DFT results

La2YAs3 (I4/mmm) was studied in r2SCAN+rVV10, where its G equals 47.8 GPa, its Young's modulus of elasticity equals 118 GPa, its negative ratio of transverse to axial strain equals 0.24, its density ρ equals 5.87 g/cm³, its B equals 74.4 GPa and its elastic anisotropy (universal index) equals 0.69.
Ba3ScNb2O9 (P-3m1) was studied in DFT (r2SCAN), where its C11 equals 295 GPa, its C12 equals 99.5 GPa, its C13 equals 104 GPa, its C33 equals 292 GPa, its C44 equals 102 GPa and its C14 equals -6.5 GPa.
RbHg2UI6 (R-3) was studied in r2SCAN+U, where its electric field gradient V_zz at Rb equals 0.45 ×10²¹ V/m², its EFG asymmetry parameter η at the Rb site equals 0.01, its modulus of the rubidium nuclear quadrupole coupling e²Qq/h equals 1.45 MHz, its highest-frequency Rb NQR line equals 0.724 MHz, its electric field gradient V_zz at I equals 19.4 ×10²¹ V/m² and its EFG asymmetry parameter η at the I site equals 0.04.
Within r2SCAN+U, NaMn2Cl6 (C2/m) is found to have a net magnetization of 1.00 Bohr magnetons per atom.
Cs2CuP (Cmcm) was studied in r2SCAN+rVV10, where its electron density-of-states effective mass equals 0.69 m_e, its effective density of states in the conduction band at 300 K equals 1.4e+19 per cm³, its E_CB2 − E_CB1 equals 0.76 eV, its valence-band hole effective mass equals 1.4 m_e, its hole density-of-states effective mass equals 1.7 m_e and its effective density of states in the valence band at 300 K equals 5.3e+19 per cm³.
Within DFT (r2SCAN), LaTa2O5N (P1) is found to have a minimum tantalum–nitrogen bond distance d_min of 1.87 Å, a minimum tantalum–oxygen bond distance d_min of 1.89 Å and a minimum lanthanum–oxygen bond distance d_min of 2.39 Å.
Within DFT (r2SCAN), apatite-type Eu5(PO4)3Cl is found to have a convex hull distance ΔE_hull of 0.0 meV/atom, a cohesion energy of 5.78 eV per atom and a density ρ of 5.95 g/cm³.
Within DFT (r2SCAN), Ti6ZnIn (Pm-3) is found to have a fractional change in magnetic moment per fractional change in volume of 4.74 and a B of 108 GPa.